First-principles data

Formula & Symmetry & System & Functional & Remark & Result \\
\hline
luzonite Ga3AlAs4 & P-43m & Ru on Al's site, an ordered alloy & r2SCAN & this charge state isn't settled & Bader charge of the Ru atom in charge state -1 0.09 e \\
α-quartz silica & - & S-on-O substitution paired with a Sn-on-Si substitution, total magnetic moment 0 μB for q = +2 and 1 μB for q = +1, metastable configuration at q = +2 & HSE06 & it has rearranged away from the named sites; one charge is never the lowest (negative U); one vibration describes it poorly; such barriers missed their lab check, and real ones can be far lower & ΔE$_{b}$ for hole capture, q = +1 (classical, from potential energy curves along the configuration coordinate) 1.30 eV \\
LiF & Fm-3m & in tension along [111], other stresses relaxed & PBEsol & past the first instability in r2SCAN & Cauchy stress at 47.5% tensile strain 36.1 GPa; Cauchy stress at 50% tensile strain 36.1 GPa; Cauchy stress at 52.5% tensile strain 36.0 GPa; Cauchy stress at 55% tensile strain 35.7 GPa; Cauchy stress at 57.5% tensile strain 35.4 GPa; Cauchy stress at 60% tensile strain 34.9 GPa \\
bare Cu(100) slab & - & Cl atom (in Cl5Si2; bonded to Si; Cl-Si 2.09 Å; one of 2 alike) of reacted Si2Cl6 (split into Cl5Si2 (on Cu) and Cl (on Cu)), adsorbate coverage of 0.99 per nm² & RPBE ΔSCF on r2SCAN+rVV10 geometries & not checked against measurements; other products may be lower & ΔBE(Cl 2p3/2) vs. Cl bonded to Si in Si$_{2}$Cl$_{6}$(g) (adsorbate-free surface work function Φ added) -2.93 eV \\
rutile titanium dioxide & - & Pd-on-Ti substitution, total magnetic moment 1 μB for q = +1 and 0 μB for q = 0 & HSE06 & the same atoms are lower as another defect; depends on the cell's size; from an extrapolated curve; such values missed their lab check & E$_{rel}$ (q = +1, from the q = 0 geometry) 1.01 eV; Huang-Rhys parameter for charge state +1, from the relaxed geometry of charge state 0 29 \\
SnS$_{2}$ under HfSSe (S-Hf-Se from the bottom), AbC BaC-stacked bilayer & - & atomic planes listed from the bottom, A/B/C for anions, layers strained to share one in-plane unit cell & LDA & not checked against measurements & VB edge position relative to E$_{vac}$ on the upper side -5.842 eV; CBM energy referenced to the top-surface vacuum level -5.452 eV \\
amorphous In-Ga-Zn-O (In:Ga:Zn = 1:4:1) & - & O atom (neighbours Ga at 1.91 Å (which has 5 O), In at 2.13 Å (5 O), In at 2.16 Å (6 O)), defect-free, melt-quenched sample 4, broadened by 1 eV, energy scale aligned to the experimental peak of ZnO & r2SCAN with a full core hole & not checked against measurements; a learned potential made the glass & peak absorption cross section at the oxygen K edge (1st peak out of 2) 0.99 Mb; cross section at the 2nd of 2 maxima in the O K-edge NEXAFS 0.71 Mb \\
bare m-HfO$_{2}$($\bar{1}$11) surface & - & C atom (bonded to 3 H and Al; C-Al 1.99 Å) of intact adsorbed AlMe3, adsorbate coverage of 0.76 per nm² & r2SCAN ΔSCF on r2SCAN+rVV10 geometries & its lab check passed, but had no case like this & C 1s core-level binding energy (CLBE, from the surface's pre-adsorption vacuum level, aligned to one measured peak) 288.27 eV \\
breaking of the silicon-oxygen (Si-O) bond of Si(CH$_{2}$NH$_{2}$)(OH)$_{2}$-OSiH$_{3}$, a cluster model of a low-k film or a silane monolayer, by HF plus H$_{3}$O⁺ in water & - & with 3 extra water molecules treated explicitly, 1 mol L⁻¹ preassembled etchant, via an associative pathway & LC-ωPBE-D3(BJ)/SMD//B3LYP-D4 & this method missed its lab check & G$_{rel}$ of the reactant complex (RC) at 25 °C, with the infinitely separated reactants set to zero -49.4 kJ mol⁻¹; ΔG of TS1 for Si-F bond formation at 25 °C with respect to the separate reactants -23.8 kJ mol⁻¹; Gibbs free energy of the first intermediate (adduct) relative to the separated reactants at 25 °C -38.9 kJ mol⁻¹; Gibbs free energy change from the separated reactants to the second intermediate, an adduct, at 25 °C -35.4 kJ mol⁻¹; Gibbs free energy change from the isolated reactants to transition state 3 (silicon–oxygen bond scission) at 25 °C -32.5 kJ mol⁻¹; ΔG of the product complex vs. separated reactants (25 °C) -55.2 kJ mol⁻¹ \\
fragmentation of surface-bound Al(CH$_{3}$)$_{3}$ into Al(CH$_{3}$)$_{2}$ and CH$_{3}$ adsorbates on Al-terminated RuAl(100) after preadsorption of 22.3 × 10¹⁴ Ru atoms/cm² & - & periodic surface cell of 1.07 square nanometres & r2SCAN+rVV10//rev-vdW-DF2 & the same calculation in rev-vdW-DF2 missed its lab check on clean surfaces' barriers; the program warned about an electronic state; an adsorbed state may be short-lived; the surface itself rearranges; the layer rearranges into a lower form than its reference; the layer has a lower arrangement that the search missed; the layer is metastable; no saddle was found on the path & peak energy of the proposed pathway relative to the adsorbed products at infinite separation 0.46 eV \\
HfZrO$_{4}$ (HZO) & Pc & Si-on-Hf substitution paired with a Si-on-Hf substitution, ordered alloy, lowest-energy configuration for each charge state & HSE06 & not checked against measurements & lowest eigenvalue of the elastic dipole tensor in charge state 0 (positive for lattice expansion) -28.0 eV; second-largest principal component of the elastic dipole tensor for charge state 0 (positive if the defect expands the lattice) -16.1 eV; largest principal value of the elastic dipole tensor in charge state 0 (positive for lattice expansion) 7.8 eV \\
YAl & Cmcm & random distribution of yttrium vacancies, defect-to-lattice-site ratio 6.2:100, corresponding to 12% of the yttrium positions & PBEsol & even the perfect host changes shape in PBEsol, so it may not keep this structure; the lattice partly rebuilt itself on relaxing; a cell changed shape, which a film might not allow & rms displacement u$_{rms}$ of atoms from their lattice sites 0.66 angstrom; maximum principal strain relative to the perfect crystal at equal volume, in any cell, ±2 percentage points 14.4 % \\
bare InP(110) surface & - & recoil ejection of P from the surface, 6.791 eV P recoil perpendicular to and away from the surface, site 0.01 Å below the outermost atom, 3 P–In surface bonds, cell area 1.47 nm², 0 K, one run & r2SCAN molecular dynamics & - & max. P restoring force 3.50 eV/Å; phosphorus height increase Δh at peak force 1.24 angstrom; ejection angle from the surface normal as the P clears the surface 39 °; lateral KE of the ejected P as it comes clear 0.39 eV; slab KE as P clears the surface 0.43 eV; largest displacement of any substrate atom when the phosphorus atom breaks free of the surface 0.49 angstrom \\
yttrium- and molybdenum-doped TiO$_{2}$ anatase (2 Y and 1 Mo in place of titanium in 16 formula units) & - & minimum-energy configuration among those examined, no residual stress, sp. gr. P1, anatase parent-cell axes (a ≤ b), monodomain at constant strain and 0 K & LDA & the same calculation in r2SCAN+rVV10 missed its lab check; the cell is polar, so this may be a frozen ferroelectric's response & average total (electronic + ionic) dielectric constant 41.7; static dielectric constant ε$_{0}$ in the a direction 49.1; ε$_{b}$(0) 50.8; static permittivity ε$_{c}$ 25.1 \\
amorphous In-Ga-Zn-O (In:Ga:Zn = 2:1:2) & - & O atom (of a hydroxyl; neighbours Zn at 1.96 Å (which has 4 O), Zn at 2.01 Å (4 O), In at 2.28 Å (6 O); H at 0.981 Å; 0.98 Å from the defect) at interstitial H (charge +1; as a hydroxyl; nearest metals Zn at 2.5 Å, Zn at 2.5 Å, Ga at 2.5 Å, In at 2.7 Å and In at 3.2 Å) & LAK on r2SCAN geometries & such values missed their lab check; a learned potential made the glass & ¹⁷O quadrupolar coupling constant C_Q -5.95 MHz; quadrupolar asymmetry parameter η$_{Q}$ 0.18 \\
bare W(110) slab & - & C atom (in C2H5N; bonded to 2 H and N, and to 2 W of the surface) of the adsorbed product of the step NMe2* → MeN=CH2* + H* (earlier: NMe2 is adsorbed alone), adsorbate coverage of 0.88 per nm² & r2SCAN ΔSCF on r2SCAN+rVV10 geometries & not checked against measurements; the product may have lower forms & core-level C 1s binding-energy shift (relative to C bonded to 3 H and N in gaseous HNMe2, after adding the adsorbate-free surface's work function) -1.38 eV; initial-state part of the C 1s shift (relative to C bonded to 3 H and N in gaseous HNMe2, after adding the adsorbate-free surface's work function) 2.45 eV; final-state (screening) part of the C 1s shift (relative to C bonded to 3 H and N in gaseous HNMe2, after adding the adsorbate-free surface's work function) -3.83 eV \\
amorphous indium gallium oxide with an atomic In:Ga ratio of 1:2 & - & Ga atom (neighbours O at 1.81, 1.84, 1.86 and 1.90 Å; nearest metal Ga at 2.70 Å; 3.43 Å from the defect) at an O vacancy (charge +2; the missing O was bonded to 1 In and 2 Ga; nearest metals Ga at 2.1 Å, In at 2.1 Å, Ga at 2.2 Å, Ga at 2.6 Å and Ga at 3.4 Å) & HSE06 ΔSCF on r2SCAN geometries & not checked against measurements; a learned potential made the glass; without the cell's charged background, about 0.2 eV higher per unit of positive charge & Ga 2p binding energy relative to the average for gallium in the defect-free film 0.43 eV \\
Ti-substituted Zn$_{2}$SnO$_{4}$ (P$_{4122}$) (3.12% Zn-site substitution, [Ti] = 7.7×10²⁰ cm⁻³) & - & ordered array of neutral impurities, 6 nearest-neighbor O, pure host's r2SCAN lattice, spin-orbit coupling neglected & TASK on r2SCAN geometries & the same calculation in HSE06 missed its lab check & calculated change in E$_{g}$ with doping (host-like valence edge to host-like conduction edge) -0.016 eV \\
the aqueous cleavage of the Si-H bond of SiF3-H by F⁻ with NH4⁺ & - & 3 further explicit waters, etchant at 1 mol/L, its parts already together, associative path & DLPNO-CCSD(T)/CBS//B3LYP-D4 plus ωB97M-V/SMD solvation & this method missed its lab check & Gibbs free energy of activation ΔG‡ at 25 °C for the greatest climb from the reactants or any previously reached minimum 78.3 kJ mol⁻¹; log10 of the per-bond transition state theory rate in s⁻¹ at 25 °C with 1 M preformed etchant complex -0.9 \\
gas-phase dissociation GaMe(NEt2) → GaMe + NEt2 & - & - & CCSD(T)//ωB97X-D3(BJ) & not checked against measurements & bond dissociation energy D_0 1.59 eV \\
hydroxylated α-Al2O3(0001), with 15.3 bridging OH per nm² & - & band of the antisymmetric C-H stretch of CH3 bonded to Si (4 modes per cell) at the reacting site before the step O-H* + O-SiMe2(NMe2)* → (O)2SiMe2* + HNMe2 (earlier: SiMe2(NMe2)2 binds at O-H and loses NMe2 as HNMe2), 1.4 nm² cell & r2SCAN+rVV10 & not checked against measurements & per-cell infrared absorption intensity for light polarized normal to the surface 11 km/mol \\
transition state of the gas-phase oxidative addition WCp2 + HF → WHCp2F & - & along the triplet reaction coordinate & ωB97X-D3(BJ) & - & interatomic distance R(F-H) of the cleaving bond 1.49 angstrom; Mayer bond index of the breaking F···H bond 0.21; W-F distance (forming bond) 2.65 angstrom; Mayer bond order of the forming W-F bond 0.31; W-H distance (forming bond) 1.73 angstrom; Mayer bond order of the forming W-H bond 0.64 \\
interstitial hydrogen close to the interface between HfO$_{2}$ and GaAs(110) & - & 0.2 Å into the GaAs from interface 2, the lower (110) face of GaAs against HfO2, bonded to 1 O at charge +1, bonded to 2 Hf at charge -1 & r2SCAN & one site in one model; one charge is only metastable; its depth differs with its charge; the same calculation in HSE06 missed its lab check & defect transition level (0/-1) above E$_{V}$ of GaAs -0.39 eV \\
gas-phase dissociative electron attachment e⁻ + Nb(O)HEt2 → Nb(O)Et2 + H⁻ & - & - & ωB97M-V//ωB97X-D3(BJ) & not checked against measurements & thermochemical reaction threshold ΔE(0 K) 2.25 eV \\
beta-ZrF$_{4}$ (100) & - & ligand transfer F* + AlCl(CH3)2 → Cl* + AlF(CH3)2, which hands Cl to a top Zr atom (originally bonded to 6 F), in-plane supercell area: 1.54 nm2 & ωB97M-V//r2SCAN+rVV10 & r2SCAN+rVV10 missed its lab check on barriers; a higher saddle may lie on the way; a lower path may exist; a more strongly bound state lies off this path & overall barrier height with desorption, max(E$_{j}$ − E$_{i}$) for state j after state i 1.80 eV \\
Ge(100)-(2×1), with one H on each dimer atom & - & surface Ge atom (bonded to 3 Ge, and to N of the adsorbate; 0.1 Å above the adsorbate-free surface's top heavy atom) beside the adsorbed product of the step Ge-H* + SiH3(NiPr2) → Ge-NiPr2* + SiH4, coverage 0.78 per nm² & r2SCAN+rVV10 & the product may have lower forms & shortest Ge-Ge bond distance 2.48 angstrom; longest Ge–Ge bond length 2.51 angstrom; Ge(surface)-N(adsorbate) bond distance 1.83 angstrom \\
rutile germanium dioxide & - & F-on-O substitution paired with a N-on-O substitution, charge +1, spin 1/2, about C2v symmetry, nucleus: F with 3 Ge at 2.01 to 2.07 Å, part of the defect, 2.46 Å from the atom with the most spin & HSE06 & - & Voronoi atomic spin population ρ -0.002 electrons; local p-channel spin population (PAW-sphere projection) -0.002 electrons \\
CH$_{3}$NC(CH)N* on Al/Cu-terminated θ-CuAl$_{2}$(101) & - & - & rev-vdW-DF2 & - & Bader charge on the adsorbate (net) -2.95 e; work function shift on adsorption at 1 adsorbate per 1.41 nm² -0.34 eV; top harmonic vibrational frequency of the adsorbed species 3047 cm-1 \\
amorphous In-Ga-Zn oxide (In:Ga:Zn = 1:2:1) & - & Zn atom (bonded to 5 O; 3.98 Å from the defect) at interstitial H (charge -1; as H on metal; nearest metals Ga at 1.6 Å, Zn at 2.1 Å, In at 2.8 Å, Zn at 3.0 Å and Zn at 3.2 Å) & LAK on r2SCAN geometries & such values missed their lab check; a learned potential made the glass; usually not the lowest form at this charge & ⁶⁷Zn quadrupolar coupling constant C_Q -25.0 MHz \\
freestanding ZnO thin film with (0001) orientation and 6 cation layers derived from the wurtzite structure (P63mc) & - & 2×2 slab, positive and negative faces covered with OH⁻ and H⁺, respectively, at 2 per 36 Å² each & r2SCAN+rVV10 & not checked against measurements & average bond length in cation layer 1 from the positive polar surface 2.029 angstrom; average bond length in cation layer 2 from the positive polar surface 1.975 angstrom; average bond length in cation layer 3 from the positive polar surface 1.972 angstrom; average bond length in cation layer 4 from the positive polar surface 1.971 angstrom; average bond length in cation layer 5 from the positive polar surface 1.972 angstrom; average bond length in cation layer 6 from the positive polar surface 1.956 angstrom \\
gas-phase dissociation CrCp(OH) → CrCp + OH & - & - & r2SCAN-D4//ωB97X-D3(BJ) & not checked against measurements & bond dissociation energy D_0 4.50 eV \\
the reaction SiHCl* → SiCl* + H* on Si/Ti-terminated C54-TiSi2(131) (axes a < b < c) & - & - & harmonic transition-state theory on RPBE//rev-vdW-DF2 & further bonds break past the saddle & log10(k$_{1}$/s⁻¹), forward step, T = 200 °C 9.2; log10(k$_{1}$/s⁻¹), forward step, T = 300 °C 9.9; log10(k$_{1}$/s⁻¹), forward step, T = 400 °C 10.4; log10 of the backward rate constant in site⁻¹ s⁻¹ at 300 °C and unit coverages 11.4 \\